V4Al5 in C2/m by r2SCAN meta-GGA → ΔE$_f$ -0.3 eV/atom
Ag$_2$MgSiSe$_3$S in Cm by r2SCAN meta-GGA → ΔE$_f$ -0.6 eV/atom
YRuSi (yttrium ruthenium silicide) in Pnma by r2SCAN meta-GGA → ΔE$_f$ -0.9 eV/atom
BaV$_8$O$_{16}$ (barium vanadium oxide) in P$\bar{1}$ by r2SCAN+U → ΔE$_f$ -2.6 eV/atom
BaMg8Al4 in I4/mmm by r2SCAN meta-GGA → ΔE$_f$ -0.1 eV/atom
Mg27Se26S in Fm-3m by r2SCANh → ΔE$_f$ -1.5 eV/atom
Fe$_5$Ga$_3$Ge$_2$ (iron gallium germanide) in Cmcm by r2SCAN meta-GGA → ΔE$_f$ -0.1 eV/atom
Sc4Co7Ge6 in Im-3m by r2SCAN meta-GGA → ΔE$_f$ -0.5 eV/atom
Sr3TiVO7 in I4mm by r2SCAN+U → ΔE$_f$ -3.2 eV/atom
cubic perovskite LaCuO$_3$ by r2SCAN+U → ΔE$_f$ -2.2 eV/atom
Zr$_8$C$_5$ (zirconium carbide) in R$\bar{3}$m by r2SCAN meta-GGA → ΔE$_f$ -0.8 eV/atom
Rb2Tl2V2O7 in P-3m1 by r2SCAN+U → ΔE$_f$ -2.1 eV/atom